First-principles data

BeWN2 (R3m, no. 160) was studied in r2SCAN, where its density equals 10.34 g/cm³, its energy above competing phases equals -89 meV/atom and its cohesive energy equals 6.25 eV/atom.

Mn(BF4)F (C2/c, no. 15) was studied in r2SCAN+U, where its density equals 2.73 g/cm³ and its energy above competing phases equals 17 meV/atom.

Within r2SCAN, Li4Mg2GaAl (R3m, no. 160) is found to have a density of 2.04 g/cm³, an energy above competing phases of 56 meV/atom, a cohesive energy of 2.17 eV/atom and a states at Fermi level of 0.23 per eV per atom.

Within r2SCAN, LiRu2O4 (Fd-3m) is found to have a density of 6.12 g/cm³, an energy above competing phases of 39 meV/atom and a cohesive energy of 4.98 eV/atom.

Within PBEsol, TiNb4O5 (R-3m, no. 166) is found to have a density of 6.90 g/cm³, an energy above competing phases of 10 meV/atom and a states at Fermi level of 0.35 per eV per atom.

Within r2SCAN, Ba3AlO4F (I4/mcm) is found to have a density of 5.76 g/cm³, an energy above competing phases of 23 meV/atom and a cohesive energy of 5.70 eV/atom.

SnP (Cmcm) was studied in r2SCAN, where its density equals 5.38 g/cm³, its energy above competing phases equals 167 meV/atom and its states at Fermi level equals 0.33 per eV per atom. Experiment gives SnP (hexagonal) a density of 4.98 g/cm³ (298 K).

Within r2SCAN+rVV10, Rb2Mn3Te4 (Ibam, no. 72) is found to have a density of 4.76 g/cm³, an energy above competing phases of -62 meV/atom and a cohesive energy of 3.36 eV/atom.

ordered Ba0.5Sr0.5F2 (I41/amd, no. 141) was studied in r2SCAN, where its density equals 4.64 g/cm³, its energy above competing phases equals 14 meV/atom and its cohesive energy equals 5.42 eV/atom.

Cu2Be13Te14 (Pm) was studied in r2SCAN, where its density equals 5.20 g/cm³, its energy above competing phases equals 28 meV/atom and its cohesive energy equals 3.46 eV/atom.

CoNiAs4 (P21/c, no. 14) was studied in r2SCAN, where its density equals 7.29 g/cm³, its energy above competing phases equals 14 meV/atom, its cohesive energy equals 3.75 eV/atom and its states at Fermi level equals 0.20 per eV per atom.

Within r2SCAN, MnFeCoSi (F-43m) is found to have a density of 7.63 g/cm³, an energy above competing phases of 71 meV/atom, a cohesive energy of 4.63 eV/atom and a states at Fermi level of 0.30 per eV per atom.

Within r2SCAN, BaPbHf2Ge3O12 (P212121) is found to have a density of 6.46 g/cm³, an energy above competing phases of 35 meV/atom and a cohesive energy of 5.89 eV/atom.

Within r2SCAN+U, FeIn3O6 (Ia-3, no. 206) is found to have a density of 6.62 g/cm³ and an energy above competing phases of 38 meV/atom.

Cs2Cl (P4/mmm, no. 123) was studied in vdW-DF3-opt2, where its density equals 2.79 g/cm³, its energy above competing phases equals 41 meV/atom and its states at Fermi level equals 0.42 per eV per atom.

Zr6BeB11 (P-62m, no. 189) was studied in r2SCAN, where its density equals 5.94 g/cm³, its energy above competing phases equals -3 meV/atom, its cohesive energy equals 6.90 eV/atom and its states at Fermi level equals 0.11 per eV per atom.

Sb2TeSe2 (Pnma, no. 62) was studied in r2SCAN+rVV10, where its density equals 5.71 g/cm³, its energy above competing phases equals 25 meV/atom and its cohesive energy equals 2.90 eV/atom.

Within r2SCAN, Ti4O5N2 (P-1, no. 2) is found to have a density of 4.30 g/cm³, an energy above competing phases of 63 meV/atom and a cohesive energy of 6.61 eV/atom.

Within r2SCAN, NbAl5 (C2/m) is found to have a density of 3.91 g/cm³, a cohesive energy of 4.21 eV/atom and a states at Fermi level of 0.405 per eV per atom.

Within r2SCAN, Rh2Si (P-6, no. 174) (treated as non-magnetic) is found to have a density of 9.60 g/cm³, a cohesive energy of 5.84 eV/atom and a states at Fermi level of 0.767 per eV per atom. In experiments on Rh2Si (α-Co2Si type, Pnma), the density is 9.9 g/cm³.

Ca4Ti2Ta3N9 (P2/m) was studied in PBEsol, where its density equals 7.48 g/cm³, its energy above competing phases equals 17 meV/atom and its states at Fermi level equals 0.24 per eV per atom.

Within r2SCAN, Hf4C3 (R-3m, no. 166) is found to have a density of 12.53 g/cm³, an energy above competing phases of 54 meV/atom, a cohesive energy of 7.88 eV/atom and a states at Fermi level of 0.40 per eV per atom.

Within r2SCAN, Sb2O5 (C2/c) is found to have a density of 6.63 g/cm³, an energy above competing phases of -121 meV/atom and a cohesive energy of 4.13 eV/atom. In experiments on it, the density is 6.7 g/cm³ and the cohesive energy is 4.2 eV per atom.

Within r2SCAN, Gd3Y13O24 (P1, no. 1) is found to have a density of 5.54 g/cm³, an energy above competing phases of 1 meV/atom and a cohesive energy of 7.19 eV/atom.